Simulation summary

* orthorhombic CaAgTaS4 (space group Cmcm): r²SCAN+rVV10 4d orbital population per Ag atom (occupied states) 9.8, normalized first moment of the occupied Ag 4d projected density of states about the VBM -2.95 eV, 5d orbital population per Ta atom (occupied states) 3.6, 3p orbital population per S atom (occupied states) 4.8, normalized first moment of the occupied S 3p projected density of states about the VBM -2.32 eV
* Tl3ErSb2S6 (space group C2/m): r²SCAN+rVV10 average net Bader charge per Tl atom 0.60 e, average net Bader charge per Er atom 1.94 e, average net Bader charge per Sb atom 1.30 e, average net Bader charge per S atom -1.05 e
* orthorhombic BaCaZnSe3 (space group Cmcm): r²SCAN+rVV10 shortest Zn–Se distance 2.43 Å, shortest Ca–Se distance 2.89 Å, shortest Ba–Se distance 3.29 Å
* Ti6AuAs2 (space group P-62m): r2SCAN meta-GGA average net Bader charge per Ti atom 1.07 e, average net Bader charge per Au atom -2.50 e, average net Bader charge per As atom -1.96 e
* orthorhombic TaB (space group Cmcm): r2SCAN meta-GGA unscreened Drude ħω_p 5.13 eV, unscreened plasma energy (minimum over polarisation directions) 4.42 eV, lowest plasmon energy ħω_pl 23.39 eV, plasmonic figure of merit −ε′/ε″ at 633 nm 0.03, total solar absorptance of an opaque surface 42 %, luminous transmittance of a 10 nm thick film 24 %
* cubic YPdPtSn (space group F-43m): r2SCAN meta-GGA shortest Pd–Sn distance 2.93 Å, shortest Y–Pd distance 2.93 Å, shortest Y–Pt distance 2.93 Å
* pyrochlore Hg2Os2O7: r2SCAN meta-GGA 5d-projected local density of states at the Fermi level per eV per mercury atom 0.015, 5d-projected local density of states at the Fermi level per eV per osmium atom 0.28, 2p-projected local density of states at the Fermi level per eV per oxygen atom 0.080
* monoclinic PbGaPuO5 (space group C2/c): r2SCAN meta-GGA electron m* at 4° relative to the c axis 20 m₀
* cubic ZrCoRhIn (space group F-43m): r2SCAN meta-GGA 4d-projected local density of states at the Fermi level per eV per zirconium atom 0.39, 3d-projected local density of states at the Fermi level per eV per cobalt atom 0.22, 4d-projected local density of states at the Fermi level per eV per rhodium atom 0.29, 5s-projected local density of states at the Fermi level per eV per indium atom 0.017, 5p-projected local density of states at the Fermi level per eV per indium atom 0.21
* monoclinic TlBa4Bi3O12 (space group C2/m): r2SCAN meta-GGA Fermi-level density of states 0.082 per eV per atom
* monoclinic BaAu2Al2 (space group C2/c): r2SCAN meta-GGA 5d-projected local density of states at the Fermi level per eV per barium atom 0.46, 5d-projected local density of states at the Fermi level per eV per gold atom 0.064, 3p-projected local density of states at the Fermi level per eV per aluminum atom 0.40
* tetragonal Mg3TaIr4 (space group P4/mmm), 193Ir Mössbauer spectrum: r2SCAN meta-GGA Ir isomer shift relative to Ir metal 0.20 mm/s
* trigonal WMo2Te2Se4 (space group P3m1): r²SCAN+rVV10 ρ_calc 7.63 g/cc
* orthorhombic V5MoCr6 (space group Cmmm): r2SCAN meta-GGA worst-axis resistivity scaling figure of merit ρ0 × λ 9.23 ×10⁻¹⁶ Ω m², spin polarization of the current -20 %
* tetragonal Cs3BiBr6 (space group P4_2/m): r²SCAN+rVV10 mean Bader atomic volume of cesium 38.2 Å3, mean Bader atomic volume of bismuth 21.6 Å3, mean Bader atomic volume of bromine 40.7 Å3
* triclinic C11H5F4NO (space group P-1): HSE06 hybrid DFT theoretical minimum direct energy gap 3.47 eV, theoretical Eg^SOC 3.45 eV
* tetragonal Gd5AgS8 (space group I-4): r2SCAN meta-GGA average net Bader charge per Ag atom 0.50 e, average net Bader charge per Gd atom 1.92 e, average net Bader charge per S atom -1.26 e
* orthorhombic La3RhAg2 (space group Cmmm): r2SCAN meta-GGA shortest La–Rh distance 2.90 Å, shortest La–Ag distance 3.18 Å
* tetragonal Sc5Pd4In (space group P4/mmm): r2SCAN meta-GGA formation enthalpy -0.83 eV/atom
* tetragonal CaPtAu2 (space group P4/mmm): r2SCAN meta-GGA ħω_p 4.94 eV, rms band velocity at the Fermi level 10.0 ×10⁵ m/s, ρ·λ 21.2 ×10⁻¹⁶ Ω m², smallest principal plasma frequency 4.28 eV, plasma frequency along the direction where it is highest 5.23 eV, ρλ product along the best axis 18.9 ×10⁻¹⁶ Ω m²
* orthorhombic Cu2MgO4 (space group Pbcm): r2SCAN meta-GGA unsigned quadrupole coupling constant (QCC) of Mg 6.17 MHz, highest NQR transition frequency for Mg 1.65 MHz
* tetragonal VNi6Sb (space group P4/mmm): r2SCAN meta-GGA elastic constant C11 300 GPa, elastic constant C12 157 GPa, elastic constant C13 166 GPa, elastic constant C33 271 GPa, elastic constant C44 90.5 GPa, elastic constant C66 122 GPa
* CsPdRhF6 (space group Imma): r2SCAN meta-GGA 5p orbital population per Cs atom (occupied states) 6.0, normalized first moment of the occupied Cs 5p projected density of states about the VBM -7.04 eV, 4d orbital population per Pd atom (occupied states) 8.3, normalized first moment of the occupied Pd 4d projected density of states about the VBM -1.89 eV, 4d orbital population per Rh atom (occupied states) 7.1, normalized first moment of the occupied Rh 4d projected density of states about the VBM -2.15 eV
* monoclinic Li3YPu2Te6 (space group C2/m): r²SCAN+rVV10 effective mass of electrons 21.00 m₀
* monoclinic Pt8Cu2Au (space group C2/m): r2SCAN meta-GGA mean Bader atomic volume of platinum 16.0 Å3, mean Bader atomic volume of copper 10.1 Å3, mean Bader atomic volume of gold 15.5 Å3
* monoclinic CsKAuSb (space group P2_1/m): r²SCAN+rVV10 elastic constant C46 1.5 GPa
* monoclinic Ca3Ir4Al7 (space group C2/m): r2SCAN meta-GGA formation enthalpy -0.71 eV/atom
* monoclinic C12H14N6O (space group Cc): r²SCAN+rVV10 electron density-of-states effective mass 7.2 m₀, electron effective density of states (Nc) at 300 K 4.8e+20 cm⁻³, spacing of the two lowest CBs 0.00 eV, hole effective mass mp* 13 m₀, valence-band density-of-states effective mass 12 m₀, valence band effective density of states Nv at 300 K 1e+21 cm⁻³
* orthorhombic Al2Te2Se (space group Imm2): r²SCAN+rVV10 elastic constant C44 22.3 GPa, elastic constant C55 22.7 GPa, elastic constant C66 9.1 GPa
* rhombohedral YScAu4Al2 (space group R-3m): r2SCAN meta-GGA imaginary part of the interband dielectric function at 3 eV 8.8, imaginary part of the interband dielectric function at 5 eV 7.8
* monoclinic Cs2YPuSe4 (space group P2/m): r²SCAN+rVV10 b-axis hole effective mass 0.32 m₀, mh at 8° to [100] 1.3 m₀, hole mass 8° off the ab-plane normal 6.3 m₀
* tetragonal LaRuRhP2 (space group I-4m2): r2SCAN meta-GGA formation enthalpy -1.19 eV/atom